Relaxed structures from a DFT study of Al on In's site next to Mo on In's site in In2O3 (Ia-3)

They can include metastable forms and reference structures, such as a clean host or a free molecule. Learned potentials proposed many of the starting structures, and made any amorphous part.

A periodic cell (AlIn62MoO96, charge +1, net moment 2 μB), relaxed in DD-r2SCAN (23.2% exact exchange):
160
Lattice="-10.079 0 10.079 -10.079 0 -10.079 0 -10.079 -10.079" pbc="T T T"
In -10.464 -10.024 -17.657
O -8.925 -8.973 -16.684
O -11.782 -8.812 -16.366
In -10.122 -7.585 -15.506
In -7.57 -9.74 -15.116
O -13.555 -8.892 -13.999
O -11.182 -6.603 -13.971
O -8.989 -8.524 -13.946
O -6.227 -8.969 -13.553
In -9.74 -10.078 -12.6
In -4.697 -10.064 -12.586
In -12.6 -7.555 -12.602
In -7.565 -7.555 -12.603
In -10.419 -5.038 -12.612
O -11.264 -8.964 -11.636
O -8.889 -6.144 -11.636
O -14.009 -8.52 -11.266
O -6.122 -6.601 -11.261
O -11.188 -3.465 -11.265
O -8.51 -8.887 -11.18
O -3.889 -8.527 -11.198
O -11.637 -6.213 -11.204
In -10.076 -7.556 -10.421
In -12.599 -9.738 -10.078
In -7.545 -5.382 -10.079
In -12.596 -4.686 -10.081
Mo -2.554 -9.702 -10.014
In -15.12 -7.561 -9.737
In -4.994 -7.518 -9.707
In -10.066 -2.513 -9.738
O -16.685 -8.891 -8.971
O -6.526 -8.886 -8.972
O -13.557 -6.217 -8.976
O -8.516 -3.853 -8.971
O -11.681 -1.08 -9.015
O -11.184 -8.516 -8.89
O -1.269 -8.405 -8.852
O -8.952 -6.598 -8.891
O -14.001 -3.469 -8.89
O -3.339 -6.336 -8.848
O -13.935 -8.974 -8.514
O -3.699 -8.965 -8.538
O -16.306 -6.148 -8.522
O -6.187 -6.147 -8.516
O -11.26 -3.879 -8.52
O -8.929 -1.097 -8.523
In -5.366 -10.074 -7.561
In -17.638 -7.555 -7.551
In -12.6 -7.556 -7.561
In -7.549 -7.561 -7.558
Al -2.476 -7.531 -7.558
In -14.779 -5.037 -7.558
In -9.734 -5.034 -7.559
In -7.556 -2.524 -7.554
In -4.647 -5.098 -7.524
In -12.605 -2.511 -7.549
O -1.254 -6.269 -6.751
O -8.885 -8.971 -6.591
O -11.268 -6.134 -6.6
O -6.209 -3.955 -6.592
O -16.315 -3.937 -6.596
O -13.939 -1.1 -6.614
O -3.801 -6.768 -6.319
O -11.194 -1.513 -6.251
O -16.241 -8.526 -6.222
O -6.136 -8.528 -6.24
O -14.015 -6.598 -6.226
O -8.975 -3.476 -6.23
O -11.642 -8.886 -6.142
O -18.64 -6.232 -6.144
O -8.521 -6.231 -6.148
O -3.473 -3.896 -6.136
O -13.564 -3.845 -6.146
O -6.599 -1.193 -6.141
In -10.08 -7.558 -5.38
In -15.128 -2.518 -5.377
In -5.036 -2.535 -5.372
In -2.488 -5.434 -5.089
In -12.612 -0.304 -5.068
In -7.564 -9.744 -5.032
In -12.601 -5.379 -5.039
In -17.652 -4.704 -5.043
In -7.555 -4.701 -5.04
In -15.127 -7.555 -4.698
In -5.009 -7.573 -4.729
In -10.084 -2.506 -4.708
O -6.583 -6.241 -3.951
O -13.558 -8.888 -3.902
O -16.683 -6.228 -3.935
O -1.556 -3.861 -3.947
O -11.633 -3.848 -3.94
O -16.227 -3.485 -3.85
O -14.011 -1.551 -3.861
O -8.521 -1.191 -3.93
O -9.004 -8.533 -3.826
O -11.193 -6.611 -3.84
O -6.142 -3.483 -3.846
O -3.929 -1.553 -3.819
O -6.233 -8.973 -3.488
O -13.936 -6.147 -3.481
O -3.845 -6.139 -3.524
O -18.968 -3.93 -3.48
O -8.888 -3.933 -3.488
O -11.275 -1.091 -3.505
In -7.567 -7.559 -2.522
In -12.615 -7.545 -2.51
In -15.461 -5.034 -2.519
In -10.415 -5.034 -2.523
In -5.372 -5.043 -2.532
In -17.632 -2.517 -2.521
In -12.6 -2.521 -2.521
In -7.558 -2.523 -2.518
In -2.509 -2.516 -2.521
In -14.781 -0.004 -2.517
O -3.852 -3.892 -1.559
O -8.9 -6.152 -1.549
O -13.918 -3.954 -1.539
O -16.311 -1.102 -1.546
O -6.199 -1.113 -1.547
O -11.384 -9.058 -1.378
O -6.146 -6.6 -1.197
O -11.186 -3.494 -1.183
O -19.049 -1.558 -1.186
O -8.962 -1.551 -1.188
O -8.588 -8.886 -1.09
O -11.638 -6.243 -1.115
O -6.59 -3.856 -1.108
O -16.673 -3.849 -1.104
O -13.563 -1.197 -1.102
O -3.432 -1.089 -1.015
In -10.108 -7.538 -0.294
In -15.112 -2.534 -0.328
In -5.048 -2.522 -0.33
In -7.558 -5.381 -0.003
In -12.588 -4.734 0.032
In -17.646 -0.338 0.006
In -7.547 -0.333 0.004
In -10.077 -2.518 0.339
O -8.528 -3.858 1.105
O -11.641 -1.189 1.114
O -8.966 -6.609 1.195
O -14.012 -3.537 1.199
O -16.229 -1.563 1.194
O -6.143 -1.552 1.196
O -11.266 -3.925 1.565
O -8.886 -1.097 1.556
In -9.761 -5.061 2.511
In -12.601 -2.529 2.524
In -7.57 -2.524 2.523
In -15.463 -0.006 2.524
In -10.422 0.001 2.523
O -13.936 -1.129 3.498
O -8.991 -3.495 3.845
O -11.195 -1.554 3.863
O -6.6 -1.188 3.933
In -12.602 -0.336 5.044
In -10.078 -2.52 5.381
O -8.533 -1.189 6.154
O -11.275 -1.083 6.619
In -9.752 -0.008 7.588

A periodic cell (AlIn62MoO96, charge +3), relaxed in r2SCAN:
160
Lattice="-10.1569 0 10.1569 -10.1569 0 -10.1569 0 -10.1569 -10.1569" pbc="T T T"
In -10.524 -10.132 -17.793
O -8.992 -9.046 -16.813
O -11.848 -8.9 -16.438
In -10.174 -7.649 -15.61
In -7.621 -9.813 -15.231
O -13.666 -8.971 -14.127
O -11.269 -6.654 -14.094
O -9.05 -8.587 -14.05
O -6.274 -9.039 -13.654
In -9.802 -10.136 -12.703
In -12.697 -7.623 -12.716
In -7.636 -7.625 -12.699
In -10.5 -5.076 -12.711
O -11.361 -9.05 -11.726
O -8.956 -6.181 -11.726
O -14.121 -8.614 -11.363
O -11.276 -3.508 -11.36
O -8.585 -8.958 -11.261
O -3.953 -8.556 -11.315
O -6.205 -6.66 -11.343
O -11.731 -6.283 -11.303
In -10.158 -7.616 -10.498
In -12.695 -9.819 -10.16
In -7.603 -5.414 -10.161
In -12.695 -4.742 -10.162
In -2.569 -9.748 -10.096
In -15.235 -7.619 -9.822
In -5.1 -7.641 -9.799
In -10.156 -2.532 -9.824
O -3.362 -6.135 -9.216
O -8.56 -3.877 -9.057
O -16.801 -8.959 -9.039
O -6.615 -8.97 -9.03
O -11.267 -8.614 -8.956
O -9.005 -6.649 -8.962
O -13.66 -6.286 -9.036
O -14.108 -3.512 -8.96
O -11.73 -1.139 -9.043
O -1.247 -8.417 -8.858
O -14.03 -9.06 -8.59
O -16.436 -6.183 -8.593
O -6.181 -6.2 -8.592
O -11.34 -3.945 -8.592
O -8.972 -1.105 -8.595
O -3.797 -8.806 -8.436
In -15.589 -10.14 -7.606
In -5.395 -10.124 -7.601
In -17.756 -7.622 -7.607
In -12.698 -7.624 -7.609
In -7.618 -7.62 -7.61
In -14.894 -5.076 -7.62
In -9.811 -5.078 -7.623
In -4.726 -5.1 -7.554
In -12.692 -2.534 -7.628
In -7.632 -2.529 -7.608
Al -2.471 -7.738 -7.498
O -1.265 -6.32 -6.831
O -14.041 -1.109 -6.664
O -8.957 -9.042 -6.643
O -11.352 -6.194 -6.622
O -16.461 -3.964 -6.649
O -6.259 -3.962 -6.643
O -3.798 -6.778 -6.459
O -16.364 -8.587 -6.267
O -6.195 -8.568 -6.278
O -14.119 -6.645 -6.254
O -9.04 -3.51 -6.284
O -11.278 -1.533 -6.282
O -11.726 -8.966 -6.18
O -18.772 -6.293 -6.189
O -8.586 -6.274 -6.2
O -13.669 -3.871 -6.195
O -3.483 -3.909 -6.238
O -6.656 -1.196 -6.19
In -10.159 -7.614 -5.412
In -15.244 -2.54 -5.43
In -5.094 -2.529 -5.404
In -7.621 -9.813 -5.074
In -2.493 -5.46 -5.141
In -12.707 -5.406 -5.077
In -17.79 -4.742 -5.087
In -7.611 -4.74 -5.084
In -12.711 -0.331 -5.106
In -5.047 -7.624 -4.783
In -10.136 -2.506 -4.763
In -15.247 -7.621 -4.733
O -16.818 -6.289 -3.972
O -6.64 -6.285 -3.978
O -1.571 -3.892 -3.985
O -8.579 -1.194 -3.963
O -13.676 -8.956 -3.948
O -9.058 -8.58 -3.87
O -11.73 -3.86 -3.936
O -16.321 -3.528 -3.864
O -6.188 -3.517 -3.879
O -14.109 -1.595 -3.868
O -3.958 -1.569 -3.877
O -11.29 -6.63 -3.821
O -3.878 -6.199 -3.6
O -6.276 -9.04 -3.522
O -14.034 -6.164 -3.463
O -19.098 -3.959 -3.513
O -8.947 -3.944 -3.525
O -11.339 -1.085 -3.533
In -12.713 -7.643 -2.561
In -15.619 -5.126 -2.551
In -5.414 -5.09 -2.553
In -10.46 -5.046 -2.588
In -17.758 -2.531 -2.551
In -12.632 -2.476 -2.556
In -7.597 -2.53 -2.55
In -14.905 -0.001 -2.554
In -9.819 -10.151 -2.53
In -7.622 -7.619 -2.55
In -2.542 -2.539 -2.531
In -4.74 -0.007 -2.527
O -3.889 -3.966 -1.575
O -16.424 -1.116 -1.553
O -6.275 -1.118 -1.561
O -11.351 -8.957 -1.513
O -9.054 -6.213 -1.54
O -13.836 -4.184 -1.328
O -6.218 -6.648 -1.208
O -11.322 -3.563 -1.15
O -19.183 -1.574 -1.204
O -9.046 -1.567 -1.229
O -8.591 -8.963 -1.106
O -16.682 -3.885 -1.118
O -6.667 -3.88 -1.105
O -13.662 -1.271 -1.112
O -3.507 -1.161 -1.093
O -11.844 -6.133 -0.986
In -10.129 -7.664 -0.271
In -15.254 -2.497 -0.292
In -5.076 -2.541 -0.334
In -7.626 -5.416 -0.004
Mo -12.7 -4.809 0.002
In -17.777 -0.341 0.008
In -7.604 -0.342 0
In -10.134 -2.498 0.292
O -8.72 -3.901 1.117
O -14.065 -3.571 1.145
O -11.728 -1.269 1.107
O -9.007 -6.67 1.198
O -16.344 -1.57 1.23
O -6.195 -1.565 1.211
O -11.557 -4.175 1.33
O -8.965 -1.117 1.556
In -9.821 -5.16 2.535
In -12.754 -2.489 2.544
In -7.639 -2.536 2.545
In -10.493 -0.002 2.552
O -14.059 -1.117 3.522
O -9.106 -3.545 3.846
O -11.292 -1.595 3.86
O -6.648 -1.192 3.963
In -12.696 -0.343 5.092
In -10.163 -2.542 5.424
O -8.594 -1.2 6.191
O -11.358 -1.099 6.659

A periodic cell (AlIn62MoO96, charge +2, net moment 1 μB), relaxed in r2SCAN:
160
Lattice="-10.1569 0 10.1569 -10.1569 0 -10.1569 0 -10.1569 -10.1569" pbc="T T T"
In -10.509 -10.152 -17.777
O -8.973 -9.032 -16.808
O -11.736 -8.95 -16.36
In -10.162 -7.604 -15.577
In -7.641 -9.824 -15.268
O -13.666 -8.964 -14.113
O -8.98 -8.583 -14.044
O -11.264 -6.62 -14.032
O -6.144 -9.111 -13.583
In -12.69 -7.627 -12.692
In -7.621 -7.599 -12.68
In -10.531 -5.068 -12.666
O -11.33 -9.029 -11.721
O -8.96 -6.189 -11.713
O -4.146 -8.847 -11.505
O -6.159 -6.675 -11.359
O -11.336 -3.39 -11.379
O -8.557 -8.966 -11.278
O -14.11 -8.59 -11.345
O -11.724 -6.247 -11.266
In -10.152 -7.616 -10.487
In -2.509 -9.887 -10.197
In -12.701 -4.718 -10.168
In -12.695 -9.817 -10.149
In -7.613 -5.424 -10.147
In -15.237 -7.617 -9.816
In -5.108 -7.638 -9.805
In -10.156 -2.533 -9.808
O -13.67 -6.268 -9.051
O -3.522 -6.305 -9.078
O -8.597 -3.881 -9.053
O -16.804 -8.956 -9.027
O -6.656 -8.964 -9.027
O -11.272 -8.593 -8.953
O -1.128 -8.604 -8.983
O -9.035 -6.654 -8.953
O -14.107 -3.507 -8.996
O -11.741 -1.216 -9.039
O -3.878 -9.067 -8.701
O -14.037 -9.048 -8.568
O -16.434 -6.196 -8.586
O -6.279 -6.204 -8.588
O -11.352 -3.967 -8.608
O -8.968 -1.107 -8.594
In -17.78 -7.611 -7.619
In -12.692 -7.614 -7.623
In -7.618 -7.62 -7.599
In -2.537 -7.616 -7.635
In -14.897 -5.077 -7.628
In -9.815 -5.081 -7.622
In -4.735 -5.092 -7.62
In -12.689 -2.549 -7.608
In -7.632 -2.543 -7.64
O -11.353 -6.196 -6.656
O -6.29 -3.974 -6.668
O -14.039 -1.112 -6.662
O -8.961 -9.047 -6.64
O -1.213 -6.174 -6.633
O -16.437 -3.964 -6.65
O -6.188 -8.604 -6.279
O -14.111 -6.644 -6.278
O -3.961 -6.647 -6.283
O -9.042 -3.509 -6.279
O -11.273 -1.565 -6.274
O -11.732 -8.961 -6.169
O -16.365 -8.599 -6.225
O -18.743 -6.279 -6.189
O -8.589 -6.279 -6.192
O -13.673 -3.881 -6.208
O -3.521 -3.865 -6.164
O -6.668 -1.197 -6.22
In -5.129 -2.55 -5.467
In -10.148 -7.617 -5.424
In -15.244 -2.538 -5.422
In -7.639 -9.833 -5.068
In -12.681 -5.407 -5.093
In -17.791 -4.739 -5.077
In -7.619 -4.745 -5.084
In -12.697 -0.341 -5.078
In -2.555 -5.398 -5.041
In -15.216 -7.596 -4.748
In -5.084 -7.626 -4.737
In -10.15 -2.535 -4.737
O -16.798 -6.305 -3.953
O -6.638 -6.264 -3.957
O -11.723 -3.875 -3.963
O -13.663 -8.994 -3.913
O -9.073 -8.609 -3.864
O -11.259 -6.631 -3.895
O -16.382 -3.518 -3.885
O -6.17 -3.491 -3.895
O -14.117 -1.576 -3.887
O -8.55 -1.192 -3.945
O -1.742 -3.804 -3.789
O -4.279 -1.317 -3.792
O -6.292 -9.047 -3.509
O -14.029 -6.215 -3.5
O -3.878 -6.214 -3.499
O -19.166 -3.979 -3.501
O -8.946 -3.956 -3.511
O -11.33 -1.109 -3.504
In -12.655 -7.606 -2.584
In -5.368 -5.05 -2.554
In -7.601 -2.558 -2.551
Mo -4.752 -0.028 -2.585
In -7.624 -7.614 -2.54
In -15.573 -5.072 -2.538
In -10.493 -5.066 -2.539
In -17.797 -2.542 -2.539
In -12.691 -2.531 -2.539
In -14.896 -0.002 -2.538
In -9.79 0.001 -2.534
Al -2.383 -2.612 -2.379
O -3.756 -3.815 -1.719
O -11.402 -9.033 -1.584
O -8.957 -6.181 -1.564
O -14.034 -3.96 -1.57
O -16.443 -1.125 -1.578
O -6.115 -1.036 -1.619
O -3.361 -1.258 -1.337
O -6.179 -6.617 -1.204
O -11.259 -3.502 -1.195
O -19.207 -1.57 -1.197
O -8.959 -1.576 -1.186
O -8.619 -8.962 -1.119
O -11.748 -6.289 -1.128
O -16.808 -3.895 -1.124
O -6.574 -3.842 -1.132
O -13.662 -1.198 -1.113
In -4.993 -2.525 -0.386
In -10.154 -7.608 -0.337
In -15.237 -2.541 -0.344
In -7.599 -5.406 -0.008
In -12.698 -4.731 0
In -17.776 -0.333 -0.005
In -7.625 -0.34 0.036
In -10.15 -2.542 0.35
O -8.576 -3.878 1.109
O -6.182 -1.569 1.141
O -11.729 -1.2 1.146
O -9.043 -6.638 1.2
O -14.12 -3.515 1.213
O -16.344 -1.565 1.197
O -11.358 -3.96 1.572
O -8.967 -1.122 1.583
In -9.817 -5.078 2.542
In -7.621 -2.548 2.543
In -15.575 0.001 2.547
In -5.419 -0.008 2.531
In -12.698 -2.544 2.556
In -10.504 -0.002 2.558
O -14.039 -1.118 3.603
O -9.069 -3.512 3.898
O -11.288 -1.57 3.939
O -6.659 -1.204 3.957
In -12.662 -0.345 5.117
In -10.231 -2.59 5.47
O -8.684 -1.21 6.195
O -11.546 -1.271 6.802
In -9.869 -0.033 7.626

A periodic cell (AlIn62MoO96, charge +1, net moment 2 μB), relaxed in r2SCAN:
160
Lattice="-10.1569 0 10.1569 -10.1569 0 -10.1569 0 -10.1569 -10.1569" pbc="T T T"
In -10.546 -10.1 -17.794
O -8.995 -9.042 -16.814
O -11.878 -8.88 -16.498
In -10.201 -7.645 -15.627
In -7.628 -9.815 -15.232
O -13.659 -8.961 -14.105
O -9.057 -8.588 -14.055
O -11.27 -6.655 -14.08
O -6.274 -9.037 -13.656
In -9.814 -10.156 -12.698
In -4.732 -10.142 -12.682
In -12.697 -7.613 -12.7
In -7.624 -7.614 -12.7
In -10.5 -5.077 -12.71
O -11.35 -9.031 -11.728
O -8.96 -6.193 -11.728
O -14.116 -8.584 -11.352
O -11.276 -3.49 -11.35
O -8.575 -8.957 -11.268
O -3.916 -8.595 -11.28
O -6.172 -6.652 -11.348
O -11.728 -6.259 -11.293
In -10.153 -7.615 -10.502
In -12.696 -9.812 -10.157
In -7.604 -5.424 -10.158
In -12.693 -4.721 -10.158
Mo -2.575 -9.776 -10.09
In -15.237 -7.619 -9.812
In -5.031 -7.573 -9.783
In -10.144 -2.533 -9.813
O -11.776 -1.083 -9.084
O -16.816 -8.961 -9.039
O -6.574 -8.956 -9.042
O -11.272 -8.58 -8.96
O -9.019 -6.65 -8.961
O -13.66 -6.264 -9.044
O -8.581 -3.885 -9.039
O -14.108 -3.494 -8.96
O -1.282 -8.467 -8.919
O -3.36 -6.384 -8.911
O -14.044 -9.042 -8.579
O -3.719 -9.025 -8.599
O -16.43 -6.198 -8.586
O -6.234 -6.195 -8.581
O -11.346 -3.907 -8.585
O -9 -1.108 -8.588
In -5.407 -10.152 -7.622
In -17.775 -7.613 -7.609
In -12.697 -7.614 -7.619
In -7.606 -7.62 -7.617
Al -2.497 -7.593 -7.62
In -14.893 -5.076 -7.616
In -9.808 -5.073 -7.617
In -4.682 -5.139 -7.581
In -12.703 -2.529 -7.607
In -7.614 -2.544 -7.613
O -1.264 -6.324 -6.81
O -11.353 -6.183 -6.652
O -14.048 -1.109 -6.666
O -8.955 -9.038 -6.643
O -16.44 -3.966 -6.649
O -6.255 -3.984 -6.645
O -3.826 -6.827 -6.369
O -16.368 -8.59 -6.269
O -6.184 -8.593 -6.287
O -14.121 -6.65 -6.273
O -9.043 -3.502 -6.277
O -11.282 -1.525 -6.298
O -11.733 -8.956 -6.192
O -18.785 -6.279 -6.192
O -8.585 -6.278 -6.198
O -13.668 -3.876 -6.195
O -3.498 -3.928 -6.184
O -6.651 -1.201 -6.19
In -10.158 -7.617 -5.422
In -5.075 -2.554 -5.414
In -15.245 -2.538 -5.42
In -7.622 -9.819 -5.071
In -2.505 -5.478 -5.131
In -12.699 -5.421 -5.078
In -17.789 -4.74 -5.082
In -7.614 -4.737 -5.079
In -12.709 -0.306 -5.108
In -5.047 -7.631 -4.767
In -15.244 -7.613 -4.734
In -10.162 -2.526 -4.744
O -16.813 -6.275 -3.964
O -6.635 -6.288 -3.98
O -11.724 -3.879 -3.969
O -1.569 -3.891 -3.976
O -8.585 -1.2 -3.958
O -13.662 -8.957 -3.932
O -9.073 -8.598 -3.857
O -11.281 -6.664 -3.871
O -16.355 -3.511 -3.882
O -6.191 -3.509 -3.876
O -14.117 -1.563 -3.893
O -3.957 -1.566 -3.85
O -3.875 -6.187 -3.552
O -6.28 -9.04 -3.515
O -14.045 -6.196 -3.507
O -19.116 -3.959 -3.506
O -8.958 -3.962 -3.514
O -11.36 -1.102 -3.531
In -5.415 -5.083 -2.552
In -12.713 -7.603 -2.528
In -7.627 -7.617 -2.542
In -15.581 -5.072 -2.539
In -10.496 -5.073 -2.542
In -17.768 -2.537 -2.541
In -12.697 -2.541 -2.541
In -7.616 -2.543 -2.537
In -2.529 -2.534 -2.54
In -14.895 -0.004 -2.537
O -8.971 -6.202 -1.561
O -14.027 -3.982 -1.552
O -3.883 -3.92 -1.573
O -16.436 -1.111 -1.559
O -6.245 -1.124 -1.56
O -11.476 -9.129 -1.382
O -6.195 -6.653 -1.205
O -11.275 -3.52 -1.191
O -19.195 -1.572 -1.194
O -9.029 -1.565 -1.196
O -8.656 -8.956 -1.1
O -11.729 -6.289 -1.125
O -16.803 -3.88 -1.114
O -6.642 -3.887 -1.118
O -13.667 -1.204 -1.112
O -3.454 -1.093 -1.022
In -10.188 -7.596 -0.294
In -15.229 -2.553 -0.332
In -5.086 -2.541 -0.333
In -7.617 -5.423 -0.003
In -12.686 -4.771 0.033
In -17.783 -0.342 0.006
In -7.605 -0.336 0.004
In -10.155 -2.537 0.342
O -8.593 -3.889 1.116
O -11.732 -1.197 1.124
O -9.033 -6.661 1.203
O -14.12 -3.564 1.208
O -16.357 -1.576 1.202
O -6.192 -1.565 1.204
O -11.352 -3.954 1.578
O -8.956 -1.107 1.569
In -9.838 -5.101 2.531
In -12.699 -2.549 2.543
In -7.629 -2.544 2.542
In -15.584 -0.006 2.543
In -10.503 0.001 2.542
O -14.045 -1.139 3.524
O -9.06 -3.521 3.876
O -11.283 -1.567 3.894
O -6.652 -1.196 3.961
In -12.7 -0.339 5.083
In -10.157 -2.539 5.424
O -8.598 -1.197 6.203
O -11.36 -1.092 6.672
In -9.827 -0.009 7.648
